PbSrBr₄ (P4/nmm) | MACE-MPA-0+D3(BJ) (machine-learned potential) | atomic volume 33.0 Å³ per atom